At the DFT-r2SCAN level, Al₈Si₁₅As₉ [P-4m2] shows a fraction of the positive contribution to thermal expansion canceled by modes with negative Grüneisen parameters at room temperature (r2SCAN) of 31 % and a mean linear thermal expansion coefficient at room temperature within the full quasi-harmonic approximation (r2SCAN) of 3.6 ppm/°C. According to r²SCAN+U, 2H-CuInO₂(10-10) [P6₃/mmc] has a surface energy per unit area of 0.86 J/m². According to DFT-r2SCAN, Zn11SiSb10 [P1] has a signed distance to the hull of all other phases (positive above) of 43 meV/atom. At the Eliashberg theory (on r²SCAN's linear response, with PBEsol's spin-orbit correction) level, La₄Sn₅Ge₂ [P2/m] shows a γ (r2SCAN, with SOC correction if any) of 13.59 mJ/(mol K²), a superconducting transition temperature from anisotropic Eliashberg theory in r2SCAN, including any correction for spin-orbit coupling of 0.4 K, a λ of 0.44, an isotropic Migdal–Eliashberg critical temperature of 0.3 K, a clean-limit λ_L (r2SCAN, SOC-corrected where applicable) of 79 nm and a ξ_clean (r²SCAN, incl. spin-orbit coupling correction, if any) of 1522 nm. At the DFT-r2SCAN level, Ti2V3C5 [C2/m] shows a density of 5.48 g/cm³, a signed distance to the hull of all other phases (positive above) of 39 meV/atom, an energy of cohesion of 6.86 eV per atom and a density of states at the Fermi energy of 0.39 per eV per atom. At the DFT-r2SCAN level, PtHfO₄ [P2/m] shows an incompressibility of 229 GPa. At the DFT-r2SCAN level, C14 TmOs₂ shows a formation energy from the elements of -0.43 eV per atom. According to DFT-r2SCAN, ZrWRe2N6 [Cmcm] (temperature: 300) has a largest principal value of the r2SCAN BTE lattice thermal conductivity tensor at room temperature of 42.76 W/mK, a directionally averaged lattice thermal conductivity κ_l at room temperature for a monoisotopic composition (Peierls–Boltzmann equation, r2SCAN) of 32.92 W/mK, a 4-phonon to total scattering rate ratio for heat-carrying modes (phonon BTE, r2SCAN, 300 K) of 4.7 %, a phonon mean free path at 50% cumulative lattice thermal conductivity at room temperature (BTE, r2SCAN) of 88.5 nm, a lattice thermal conductivity along the a axis at room temperature from the Boltzmann transport equation with r2SCAN of 42.76 W/mK and a lattice contribution to the thermal conductivity along b at room temperature (Boltzmann transport, r2SCAN meta-GGA) of 39.39 W/mK. At the DFT-HSE06 level, Sr₄La₄Al₆WSiO₂₄ [Cmmm] shows a highest zone-centre vibrational wavenumber from HSE06, excluding the LO shift of 930 1/cm. According to DFT-r2SCAN, Ge₇Te₈ [Fm-3m] has a net magnetic moment μ of 0.00 μB per atom. At the r²SCAN+rVV10 level, Au2SiTe3 [Cc] shows a formation energy from the elements of -0.01 eV per atom. At the strained cells' stresses (r²SCAN+rVV10) level, Mg₆As₃P [P4₂/nmc] shows a longitudinal elastic constant c_l (input to AMSET) of 90 GPa. According to r²SCAN+rVV10, YAB (YAl₃(BO₃)₄) has a modulus of rigidity of 92 GPa and an elastic modulus (E) of 240 GPa. At the DFT-r2SCAN level, BaLa₂NbN₄F [I4/mcm] shows a modulus of rigidity of 64 GPa and an elastic modulus (E) of 163 GPa. At the DFT-PBEsol level, Ti₃MoC₄ [R-3m] shows an electrical resistivity of a square nanowire 8 nm wide at room temperature of 62.5 μΩ-cm. At the r²SCAN+rVV10 level, Ba₂HgTeO₆ [Fm-3m] shows a net magnetic moment μ of 0.00 μB per atom. According to DFT-r2SCAN, Dy₂S₃ [R-3c] (remark: 4f levels left out) has a computed Kane energy parameter of the lowest vertical band-to-band transition of 0.56 eV. At the r²SCAN+rVV10 level, Cu₃ZnPo₄ [I-42m] shows a density of 8.08 g/cm³, a signed distance to the hull of all other phases (positive above) of 171 meV/atom, an energy of cohesion of 2.89 eV per atom and a density of states at the Fermi energy of 0.61 per eV per atom. At the DFT-r2SCAN level, Ti₄C₃S [P6₃/mmc] shows an incompressibility of 219 GPa. At the DFT-r2SCAN level, Hg2Sb2O7 [C2/c] shows a formation energy from the elements of -1.16 eV per atom. According to r²SCAN+U, CaMnO₃(011) [Cmcm] has a surface energy per unit area of 1.38 J/m². At the DFT-r2SCAN level, Ba₂Pd(0001) [P-3m1] shows a workfunction of 2.37 eV. Experiment gives BaGeF6 (R-3m) a density of 4.56 g/cm³. At the DFT-r2SCAN level, BaGeF₆ [R-3m] shows a density of 4.85 g/cm³, a signed distance to the hull of all other phases (positive above) of -127 meV/atom and an energy of cohesion of 4.74 eV per atom. At the PBE0 level, kyanite (Al₂SiO₅) [P-1] shows an optical dielectric constant of 2.89, a min ω_opt(Γ) of 177 1/cm, a highest zone-centre vibrational frequency including the LO shift of 1103 1/cm and a mean wavenumber of the polar vibrational modes of 442 1/cm.